Computed values

crystal  space group  theory  remark  result
AlGeS  R-3m  r2SCAN with spin–orbit coupling  The undoped crystal's own electrons and holes change the coefficient by 10 μV/K or more up to 10¹⁸ per cm³ at 600 K and up to 10¹⁹ at 900 K, and the second set's often at heavier doping and lower temperature too. Those values hang on the gap, and on giving electrons and holes the same relaxation time. r2SCAN usually makes a gap too narrow. HSE06 gives these bands a gap of 0.78 eV  undoped electrical conductivity over relaxation time at 300 K 0.00022 ×10¹⁸ per Ω m s; undoped electrical conductivity over relaxation time at 600 K 0.069 ×10¹⁸ per Ω m s; undoped electrical conductivity over relaxation time at 900 K 0.59 ×10¹⁸ per Ω m s
K4ZnAs2  R-3m  r2SCAN with spin–orbit coupling  The undoped crystal's own electrons and holes change the coefficient by 10 μV/K or more up to 10¹⁸ per cm³ at 900 K, and the second set's often at heavier doping and lower temperature too. Those values hang on the gap, and on giving electrons and holes the same relaxation time. r2SCAN usually makes a gap too narrow. HSE06 gives these bands a gap of 1.41 eV  relaxation-time-normalized electrical conductivity of the undoped crystal parallel to the a axis at 900 K 0.012 ×10¹⁸ per Ω m s; ratio of c-axis electrical conductivity to relaxation time at 900 K without doping 0.014 ×10¹⁸ per Ω m s
ZnSnAs2  R3m  r2SCAN with spin–orbit coupling  The undoped crystal's own electrons and holes change the coefficient by 10 μV/K or more up to 10¹⁹ per cm³ at 300 K, up to 10²⁰ at 600 K and up to 10²⁰ at 900 K, and the second set's often at heavier doping and lower temperature too. Those values, of which some even have their sign reversed, hang on the gap, and on giving electrons and holes the same relaxation time. r2SCAN usually makes a gap too narrow. HSE06 gives these bands a gap of 0.04 eV  relaxation-time-normalized electrical conductivity of the undoped crystal parallel to the a axis at 300 K 1.2 ×10¹⁸ per Ω m s; relaxation-time-normalized electrical conductivity of the undoped crystal parallel to the a axis at 600 K 5.1 ×10¹⁸ per Ω m s; relaxation-time-normalized electrical conductivity of the undoped crystal parallel to the a axis at 900 K 11 ×10¹⁸ per Ω m s; ratio of c-axis electrical conductivity to relaxation time at 300 K without doping 0.84 ×10¹⁸ per Ω m s; ratio of c-axis electrical conductivity to relaxation time at 600 K without doping 3.8 ×10¹⁸ per Ω m s; ratio of c-axis electrical conductivity to relaxation time at 900 K without doping 8.2 ×10¹⁸ per Ω m s
LaP7  P21/c  HSE06 with spin–orbit coupling  -  undoped electrical conductivity over relaxation time at 900 K 0.0019 ×10¹⁸ per Ω m s
ZnO (zinc oxide)  R3m, No. 160  r2SCAN with spin–orbit coupling  The undoped crystal's own electrons and holes change the coefficient by 10 μV/K or more up to 10¹⁸ per cm³ at 900 K, and the second set's often at heavier doping and lower temperature too. Those values hang on the gap, and on giving electrons and holes the same relaxation time. r2SCAN usually makes a gap too narrow. HSE06 gives these bands a gap of 2.47 eV  undoped electrical conductivity over relaxation time at 900 K 0.0062 ×10¹⁸ per Ω m s
CaTiS₃ (calcium titanium sulfide)  Pnma, No. 62  HSE06 with spin–orbit coupling  -  undoped electrical conductivity over relaxation time at 600 K 0.00050 ×10¹⁸ per Ω m s; undoped electrical conductivity over relaxation time at 900 K 0.024 ×10¹⁸ per Ω m s
potassium phosphide (K₄P₃)  Cmcm, No. 63  r2SCAN with spin–orbit coupling  The undoped crystal's own electrons and holes change the coefficient by 10 μV/K or more up to 10²¹ per cm³ at 300 K, up to 10²¹ at 600 K and up to 10²¹ at 900 K, and the second set's often at heavier doping and lower temperature too. Those values, of which some even have their sign reversed, hang on the overlap, and on giving electrons and holes the same relaxation time. r2SCAN can close a real gap. HSE06 gives these bands no gap  undoped electrical conductivity over relaxation time at 300 K 39 ×10¹⁸ per Ω m s; undoped electrical conductivity over relaxation time at 600 K 38 ×10¹⁸ per Ω m s; undoped electrical conductivity over relaxation time at 900 K 38 ×10¹⁸ per Ω m s
chalcopyrite-type zinc germanium phosphide  -  HSE06 with spin–orbit coupling  -  relaxation-time-normalized electrical conductivity of the undoped crystal parallel to the a axis at 900 K 8.5e-05 ×10¹⁸ per Ω m s; ratio of c-axis electrical conductivity to relaxation time at 900 K without doping 0.00010 ×10¹⁸ per Ω m s
cobalt scandium chloride (CoSc₇Cl₁₂)  R3̄, No. 148  r2SCAN with spin–orbit coupling  The undoped crystal's own electrons and holes change the coefficient by 10 μV/K or more up to 10¹⁹ per cm³ at 300 K, up to 10²¹ at 600 K and up to 10²¹ at 900 K, and the second set's often at heavier doping and lower temperature too. Those values hang on the gap, and on giving electrons and holes the same relaxation time. r2SCAN usually makes a gap too narrow. HSE06 gives these bands a gap of 0.65 eV  undoped electrical conductivity over relaxation time at 300 K 0.11 ×10¹⁸ per Ω m s; undoped electrical conductivity over relaxation time at 600 K 1.2 ×10¹⁸ per Ω m s; undoped electrical conductivity over relaxation time at 900 K 2.7 ×10¹⁸ per Ω m s
silver gold aluminum oxide (AgAuAl₂O₄)  P6̄m2, No. 187  HSE06 with spin–orbit coupling  -  undoped electrical conductivity over relaxation time at 900 K 0.0029 ×10¹⁸ per Ω m s
LaPS  Pnma, No. 62  r2SCAN with spin–orbit coupling  The undoped crystal's own electrons and holes change the coefficient by 10 μV/K or more up to 10¹⁹ per cm³ at 600 K and up to 10²⁰ at 900 K, and the second set's often at heavier doping and lower temperature too. Those values, of which some even have their sign reversed, hang on the gap, and on giving electrons and holes the same relaxation time. r2SCAN usually makes a gap too narrow. HSE06 gives these bands a gap of 0.73 eV  relaxation-time-normalized electrical conductivity of the undoped crystal parallel to the a axis at 300 K 0.00027 ×10¹⁸ per Ω m s; relaxation-time-normalized electrical conductivity of the undoped crystal parallel to the a axis at 600 K 0.075 ×10¹⁸ per Ω m s; relaxation-time-normalized electrical conductivity of the undoped crystal parallel to the a axis at 900 K 0.61 ×10¹⁸ per Ω m s; σ_bb/τ at zero doping and T = 300 K 0.00024 ×10¹⁸ per Ω m s; σ_bb/τ at zero doping and T = 600 K 0.068 ×10¹⁸ per Ω m s; σ_bb/τ at zero doping and T = 900 K 0.54 ×10¹⁸ per Ω m s
gold aluminum telluride (AuAlTe₂)  Ibam, No. 72  r2SCAN with spin–orbit coupling  -  relaxation-time-normalized electrical conductivity of the undoped crystal parallel to the a axis at 600 K 0.00010 ×10¹⁸ per Ω m s; relaxation-time-normalized electrical conductivity of the undoped crystal parallel to the a axis at 900 K 0.0053 ×10¹⁸ per Ω m s; σ_bb/τ at zero doping and T = 600 K 9.6e-05 ×10¹⁸ per Ω m s; σ_bb/τ at zero doping and T = 900 K 0.0047 ×10¹⁸ per Ω m s; ratio of c-axis electrical conductivity to relaxation time at 600 K without doping 0.00020 ×10¹⁸ per Ω m s; ratio of c-axis electrical conductivity to relaxation time at 900 K without doping 0.0098 ×10¹⁸ per Ω m s
KAg2PS4  I-42m  r2SCAN with spin–orbit coupling  -  undoped electrical conductivity over relaxation time at 900 K 0.00017 ×10¹⁸ per Ω m s
NdCdGa  P-62m  r2SCAN with spin–orbit coupling  The undoped crystal's own electrons and holes change the coefficient by 10 μV/K or more up to 10²⁰ per cm³ at 300 K, up to 10²¹ at 600 K and up to 10²¹ at 900 K, and the second set's often at heavier doping and lower temperature too. Those values, of which some even have their sign reversed, hang on the overlap, and on giving electrons and holes the same relaxation time. r2SCAN can close a real gap. In the DFT code and without spin-orbit coupling, HSE06 gives these bands no gap  relaxation-time-normalized electrical conductivity of the undoped crystal parallel to the a axis at 300 K 20 ×10¹⁸ per Ω m s; relaxation-time-normalized electrical conductivity of the undoped crystal parallel to the a axis at 600 K 21 ×10¹⁸ per Ω m s; relaxation-time-normalized electrical conductivity of the undoped crystal parallel to the a axis at 900 K 24 ×10¹⁸ per Ω m s; ratio of c-axis electrical conductivity to relaxation time at 300 K without doping 81 ×10¹⁸ per Ω m s; ratio of c-axis electrical conductivity to relaxation time at 600 K without doping 81 ×10¹⁸ per Ω m s; ratio of c-axis electrical conductivity to relaxation time at 900 K without doping 86 ×10¹⁸ per Ω m s
AgHg₂BS₄  Pmn2₁, No. 31  r2SCAN with spin–orbit coupling  The undoped crystal's own electrons and holes change the coefficient by 10 μV/K or more up to 10¹⁸ per cm³ at 900 K, and the second set's often at heavier doping and lower temperature too. Those values hang on the gap, and on giving electrons and holes the same relaxation time. r2SCAN usually makes a gap too narrow. HSE06 gives these bands a gap of 1.63 eV  relaxation-time-normalized electrical conductivity of the undoped crystal parallel to the a axis at 600 K 0.00043 ×10¹⁸ per Ω m s; relaxation-time-normalized electrical conductivity of the undoped crystal parallel to the a axis at 900 K 0.019 ×10¹⁸ per Ω m s; σ_bb/τ at zero doping and T = 600 K 0.00039 ×10¹⁸ per Ω m s; σ_bb/τ at zero doping and T = 900 K 0.018 ×10¹⁸ per Ω m s; ratio of c-axis electrical conductivity to relaxation time at 600 K without doping 0.00053 ×10¹⁸ per Ω m s; ratio of c-axis electrical conductivity to relaxation time at 900 K without doping 0.024 ×10¹⁸ per Ω m s
lithium indium rhodium oxide (LiInRh₄O₈)  F4̄3m, No. 216  r2SCAN with spin–orbit coupling  The undoped crystal's own electrons and holes change the coefficient by 10 μV/K or more up to 10¹⁸ per cm³ at 600 K and up to 10²⁰ at 900 K, and the second set's often at heavier doping and lower temperature too. Those values, of which some even have their sign reversed, hang on the gap, and on giving electrons and holes the same relaxation time. r2SCAN usually makes a gap too narrow. HSE06 gives these bands a gap of 2.36 eV  undoped electrical conductivity over relaxation time at 600 K 0.0029 ×10¹⁸ per Ω m s; undoped electrical conductivity over relaxation time at 900 K 0.11 ×10¹⁸ per Ω m s